crystal, symmetry, system, method, remark, surface energy σ [J m-2]
Ta2NbWC4, P4mm, "(110) surface, 8.8 Å film", HSE, doubtful: it includes the strain energy of another functional's geometry, 1.59
trigonal BaLaAu2Sn2, P-3m1, "(11-20) slab, thickness t = 9.6 Å", GGA-PBEsol, -, 0.91
monoclinic CaAg3Ga3, P21/m, "(010) slab, thickness t = 10.9 Å", HSE, doubtful: it includes the strain energy of another functional's geometry, 0.74
triclinic RbSnCl2I, P-1, "(110) slab, thickness t = 9.2 Å", r2SCAN+SOC, doubtful: it includes the strain energy of another functional's geometry, 0.09
MnCo3Ga2, Cmmm, "(010) surface, 5.9 Å film", GGA-PBEsol, -, 1.71
trigonal La2Pd6Sn, P-3m1, "(10-11) slab, thickness t = 11.6 Å", GGA-PBEsol, -, 1.23
Ag4CuS2, R-3m, "(0001) surface, 21.3 Å film", GGA-PBEsol, -, 0.19
Fe4Pd4Ni, I4/mmm, "(001) surface, 5.4 Å film", HSE, doubtful: it includes the strain energy of another functional's geometry, 1.58